Formula & Symmetry & observed & Method & Result \\
\hline
tetragonal BaNd$_2$Sc$_2$O$_7$ & P4$_2$/mnm & - & r2SCAN shifted to the HSE06 gap & real part of the refractive index at 589 nm with the electric field perpendicular to c 2.04; index of refraction for c-polarized light (589 nm) 2.06 \\
monoclinic Cs$_2$CoTeO$_6$ & C2/m & - & r2SCAN+U shifted to the HSE06 gap & refractive index along the a axis at 589 nm 1.87; refractive index at 589 nm for light polarized along b 1.89; index of refraction for c-polarized light (589 nm) 2.24 \\
monoclinic NH$_4$Eu(SO$_4$)$_2$ & P2$_1$/c & NH4Eu(SO4)2 (phase not stated): refractive index = 1.602 (at 589 nm, least principal value) & r2SCAN+rVV10 shifted to the HSE06 gap & 589 nm refractive index along an indicatrix axis inclined at 28° to a 1.71; refractive index at 589 nm for light polarized along b 1.72; refractive index n for 589 nm light polarised at 30° to the c axis 1.88 \\
monoclinic BaAgF$_4$ & C2/c & - & r2SCAN shifted to the HSE06 gap & index of refraction at 589 nm approximately perpendicular to the bc-plane 1.68; refractive index n for 589 nm light polarised at 6° to the c axis 1.70; refractive index at 589 nm for light polarized along b 1.73 \\
rhombohedral Ca$_3$Zr$_3$WN$_8$ & R-3m & - & r2SCAN shifted to the HSE06 gap & real part of the refractive index at 589 nm with the electric field perpendicular to c 3.49; index of refraction for c-polarized light (589 nm) 2.96 \\
monoclinic Gd$_4$Al$_4$O$_{11}$ & Pm & - & r2SCAN shifted to the HSE06 gap & refractive index at 589 nm for light polarized along b 2.17; 589 nm refractive index along an indicatrix axis inclined at 37° to a 2.29; refractive index n for 589 nm light polarised at 38° to the c axis 2.35 \\
rhombohedral La$_7$RuBr$_{12}$ & R-3 & - & r2SCAN+rVV10 shifted to the HSE06 gap & real part of the refractive index at 589 nm with the electric field perpendicular to c 2.14; index of refraction for c-polarized light (589 nm) 1.92 \\
trigonal TlGeRuO$_6$ & P312 & - & r2SCAN shifted to the HSE06 gap & real part of the refractive index at 589 nm with the electric field perpendicular to c 3.02; index of refraction for c-polarized light (589 nm) 2.75 \\